{"formula": "ilmenite-type LiAsO3", "sg": "R-3", "xc": "r2SCANh", "calculated band gap [eV]": 5.75}
{"formula": "La₂CN₃Cl", "sg": "#65", "xc": "DFT (r2SCAN)", "calculated band gap [eV]": 2.11}
{"formula": "tetragonal Na₃SbS₄", "xc": "r2SCANh", "calculated lowest direct bandgap [eV]": 3.15, "calculated energy gap including spin-orbit interaction [eV]": 3.15, "crystal density [g/cm³]": 2.85, "ΔE vs. competing phases [meV/atom]": -20}
{"formula": "Ir₄ScGd", "sg": "#216", "xc": "DFT (r2SCAN)", "magnetization M [μB/atom]": 1.18}
{"formula": "Ta₄B₇", "sg": "#187", "xc": "DFT-PBE", "crystal density [g/cm³]": 12.28, "crystal binding energy relative to isolated atoms [eV atom⁻¹]": 7.65, "DOS(E_F) [per eV per atom]": 0.19}
{"formula": "Rb2KSc(BO3)2", "sg": "P-3m1", "xc": "DFT (r2SCAN)", "ΔE vs. competing phases [meV/atom]": 6}
{"formula": "Sc6RuPd2", "sg": "P-62m", "xc": "DFT-PBE", "formation enthalpy [eV atom⁻¹]": -0.55}
{"formula": "spinel Rh₂CoO₄", "xc": "r2SCAN+U", "volume per atom [Å^3/atom]": 11.1}
{"formula": "CrSeBr", "sg": "#109", "xc": "DFT (r2SCAN)", "volume per atom [Å^3/atom]": 23.6}
{"formula": "MgPr₂O₄", "sg": "#55", "xc": "DFT (r2SCAN)", "remark": "4f moments left out", "magnetization M [μB/atom]": 0.00}
{"formula": "Gd2Pd5Se2S6", "sg": "C222", "xc": "DFT (r2SCAN)", "maximum local moment m_max [μ_B]": 6.97, "magnetization [T]": 0.00, "energy advantage of parallel spin alignment over the best alternative arrangement [meV per magnetic atom]": -2}
{"formula": "HgBO₂", "sg": "#15", "xc": "hybrid DFT (HSE06)", "calculated lowest direct bandgap [eV]": 3.52}
{"formula": "NiHPO4·4H2O", "sg": "P1", "xc": "DFT-PBEsol", "maximum local moment m_max [μ_B]": 1.55, "magnetization [T]": 0.00, "energy advantage of parallel spin alignment over the best alternative arrangement [meV per magnetic atom]": -6}
{"formula": "GaMnFe₂", "sg": "#123", "xc": "DFT (r2SCAN)", "magnetization allowing for noncollinear spins [T]": 1.40, "E_FM − E_min (minimum over collinear and non-collinear orders) [meV per magnetic atom]": 28}
{"formula": "Lu2CdO4", "sg": "Fd-3m", "xc": "DFT-PBE", "formation enthalpy [eV atom⁻¹]": -2.77}
{"formula": "HfS₂", "sg": "#194", "xc": "HSE06+D3", "calculated lowest direct bandgap [eV]": 1.63, "crystal density [g/cm³]": 6.34, "ΔE vs. competing phases [meV/atom]": 239, "expt.": "HfS2 (P-3m1): density 6.18 g/cm³ (pycnometry)"}
{"formula": "TaNiSr₂O₆", "sg": "#87", "xc": "hybrid DFT (HSE06)", "calculated lowest direct bandgap [eV]": 1.48}
{"formula": "perovskite RbMnF3", "sg": "Pm-3m", "xc": "hybrid DFT (HSE06)", "maximum local moment m_max [μ_B]": 4.28, "magnetization [T]": 0.00, "energy advantage of parallel spin alignment over the best alternative arrangement [meV per magnetic atom]": -30}
{"formula": "CoMn₃H₅", "sg": "#15", "xc": "DFT (r2SCAN)", "maximum local moment m_max [μ_B]": 3.18, "magnetization [T]": 0.00, "spin polarization ratio at the Fermi energy (absolute value) [%]": 0.0}
{"formula": "Zr2VFe3", "sg": "P63/mmc", "xc": "DFT (r2SCAN)", "magnetization M [μB/atom]": 0.63}
{"formula": "NdZn", "sg": "Cmcm", "xc": "DFT (r2SCAN)", "remark": "4f moments left out", "magnetization M [μB/atom]": 0.00}
{"formula": "Rb2SeS4", "sg": "C2/m", "xc": "r2SCAN+rVV10", "formation enthalpy [eV atom⁻¹]": -0.71}
{"formula": "Th6Ni5Bi8", "sg": "I-4", "xc": "DFT (r2SCAN)", "volume per atom [Å^3/atom]": 24.6}
{"formula": "Li2CdSiO4", "sg": "I-42m", "xc": "DFT (r2SCAN)", "crystal density [g/cm³]": 4.23, "ΔE vs. competing phases [meV/atom]": 13, "crystal binding energy relative to isolated atoms [eV atom⁻¹]": 4.91}
{"formula": "Bi₂O₂S", "sg": "#62", "xc": "r2SCAN+rVV10", "volume per atom [Å^3/atom]": 17.6}
{"formula": "MnNiSi", "sg": "F-43m", "xc": "DFT (r2SCAN)", "formation enthalpy [eV atom⁻¹]": -0.33}
{"formula": "ReMnSi", "sg": "Pnma", "xc": "PBEsol with spin-orbit coupling, self-consistent", "MCA constant K calculated self-consistently with PBEsol [MJ/m³]": 6.67, "E_MCA per magnetic atom (self-consistent PBEsol+SOC) [meV]": 1.725}
{"formula": "AuLuSe₂", "sg": "#62", "xc": "r2SCAN+rVV10", "volume per atom [Å^3/atom]": 24.7}
{"formula": "Ti3Pb", "sg": "Pm-3m", "xc": "DFT-PBE", "crystal density [g/cm³]": 7.78, "ΔE vs. competing phases [meV/atom]": 39, "crystal binding energy relative to isolated atoms [eV atom⁻¹]": 4.72, "DOS(E_F) [per eV per atom]": 1.38}
{"formula": "ReNaO₄", "sg": "#216", "xc": "DFT-PBE", "crystal density [g/cm³]": 2.24, "crystal binding energy relative to isolated atoms [eV atom⁻¹]": 5.44, "expt.": "ReNaO4 (I41/a): density 5.39 g/cm³"}
{"formula": "Bi₂MgCaK₂", "sg": "#49", "xc": "hybrid DFT (HSE06)", "calculated band gap [eV]": 1.28}
{"formula": "CdHgSr", "sg": "#187", "xc": "DFT (r2SCAN)", "magnetization M [μB/atom]": 0.00}